First-principles data

DFT (PBEsol) run on (110) CsCl-type AlFe surface, 10.1 Å slab finished: density of electronic states g(E) within roughly 0.2 eV on either side of the Fermi level = 1.001 states/eV per atom, spin polarization around the Fermi energy = -55.04 %, largest single-site spin moment (m_max) = 1.857 Bohr magnetons
DFT (r2SCAN) run on (10-10) HfTi2C3 surface [P-3m1], 8.2 Å slab finished: density of electronic states g(E) within roughly 0.2 eV on either side of the Fermi level = 0.575 states/eV per atom
DFT (PBEsol) run on (100) TiVO4 surface [P-421m], 6.8 Å slab (remark: doubtful) finished: density of electronic states g(E) within roughly 0.2 eV on either side of the Fermi level = 0.300 states/eV per atom, spin polarization around the Fermi energy = 72.12 %, largest single-site spin moment (m_max) = 1.452 Bohr magnetons
DFT (r2SCAN) run on SiAl2 [P-3m1], (10-10) surface, 22.2 Å film finished: density of electronic states g(E) within roughly 0.2 eV on either side of the Fermi level = 0.367 states/eV per atom
DFT (PBEsol) run on (11-20) FePd surface [R-3m], 8.0 Å slab finished: density of electronic states g(E) within roughly 0.2 eV on either side of the Fermi level = 0.844 states/eV per atom, spin polarization around the Fermi energy = -67.04 %, largest single-site spin moment (m_max) = 3.020 Bohr magnetons
DFT (PBEsol) run on (001) GaAl2 surface [C2/c], 4.6 Å slab (remark: doubtful) finished: density of electronic states g(E) within roughly 0.2 eV on either side of the Fermi level = 0.441 states/eV per atom
vdW-DF run on PdSi [Pmmn] finished: density of electronic states g(E) within roughly 0.2 eV on either side of the Fermi level = 0.252 states/eV per atom, average Fermi velocity = 7.462 10⁵ m/s
rev-vdW-DF2 run on (11-20) CoNiSi4 surface [R-3m], 3.8 Å slab finished: density of electronic states g(E) within roughly 0.2 eV on either side of the Fermi level = 0.498 states/eV per atom
SCAN run on LaB6 [Pm-3m] finished: density of electronic states g(E) within roughly 0.2 eV on either side of the Fermi level = 0.123 states/eV per atom
vdW-DF-C09 run on Hf2Se3Te [Cm], sheet, 1 layer (remark: doubtful) finished: density of electronic states g(E) within roughly 0.2 eV on either side of the Fermi level = 0.099 states/eV per atom
DFT (PBEsol) run on CoPdNi [P3m1] finished: density of electronic states g(E) within roughly 0.2 eV on either side of the Fermi level = 1.186 states/eV per atom, average Fermi velocity = 3.102 10⁵ m/s, spin polarization around the Fermi energy = -70.88 %, largest single-site spin moment (m_max) = 1.850 Bohr magnetons
DFT (PBEsol) run on CuIn4 [Ccce] finished: density of electronic states g(E) within roughly 0.2 eV on either side of the Fermi level = 0.354 states/eV per atom
DFT (PBEsol) run on (110) Rh2CdSn surface [Fm-3m], 4.5 Å slab (remark: doubtful) finished: density of electronic states g(E) within roughly 0.2 eV on either side of the Fermi level = 0.613 states/eV per atom
DFT (PBE) run on (100) HfZrAu4 surface [C2/m], 4.4 Å slab finished: density of electronic states g(E) within roughly 0.2 eV on either side of the Fermi level = 0.991 states/eV per atom
DFT (PBEsol) run on (100) SrAl4 surface [I4/mmm], 4.4 Å slab finished: density of electronic states g(E) within roughly 0.2 eV on either side of the Fermi level = 0.582 states/eV per atom
DFT (LDA) run on Mn2FeSn [Ama2], (100) surface, 4.2 Å film finished: density of electronic states g(E) within roughly 0.2 eV on either side of the Fermi level = 1.299 states/eV per atom, spin polarization around the Fermi energy = -16.89 %, largest single-site spin moment (m_max) = 3.062 Bohr magnetons
DFT (PBEsol) run on (11-20) NbMoN2 surface [P-6m2], 4.4 Å slab finished: density of electronic states g(E) within roughly 0.2 eV on either side of the Fermi level = 0.691 states/eV per atom
DFT (r2SCAN) run on TaMoSe4 [Cm], sheet, 1 layer finished: density of electronic states g(E) within roughly 0.2 eV on either side of the Fermi level = 0.546 states/eV per atom
WC run on (110) RhAl3 surface [P4/mmm], 8.0 Å slab finished: density of electronic states g(E) within roughly 0.2 eV on either side of the Fermi level = 0.546 states/eV per atom
DFT (PBEsol) run on rock-salt ScN [Fm-3m], (110) surface, 7.9 Å film finished: density of electronic states g(E) within roughly 0.2 eV on either side of the Fermi level = 0.127 states/eV per atom
DFT (LDA) run on 2H-TaS2, freestanding sheet, 2 layers thick finished: density of electronic states g(E) within roughly 0.2 eV on either side of the Fermi level = 0.753 states/eV per atom
optB88-vdW run on zinc-blende SnGe (remark: doubtful) finished: density of electronic states g(E) within roughly 0.2 eV on either side of the Fermi level = 0.054 states/eV per atom
DFT (PBEsol) run on FeCoB2 [I-4m2] finished: density of electronic states g(E) within roughly 0.2 eV on either side of the Fermi level = 0.556 states/eV per atom, spin polarization around the Fermi energy = -43.87 %, largest single-site spin moment (m_max) = 1.431 Bohr magnetons
DFT (PBEsol) run on HfTi2N3 [I4/mmm], (110) surface, 6.5 Å film finished: density of electronic states g(E) within roughly 0.2 eV on either side of the Fermi level = 0.355 states/eV per atom